Calculated properties

Calculations on tetragonal GaCd2LiO4 [I-42m] (on the lattice of LiZn2GaO4) with MACE-MPA-0 (machine-learned potential) yield a lowest zone-center optical phonon frequency (negative if imaginary) of 106.8 cm⁻¹.

With SevenNet-0 (machine-learned potential), we obtain for orthorhombic WMo3V4 [Fmmm] (remark: doubtful: it relaxed to a cell whose proportions differ from the given one's by over 8%) a lowest zone-center optical phonon frequency (negative if imaginary) of 45.82 cm⁻¹.

Calculations on tetragonal W2HfN [P4/nmm] with r2SCAN yield a lowest zone-center optical phonon frequency (negative if imaginary) of 83.26 cm⁻¹.

Calculations on AlB2-type vanadium diboride (+1.5% shear strain between [0001] and [1-100]) with PBEsol yield a lowest zone-center optical phonon frequency (negative if imaginary) of 474.6 cm⁻¹.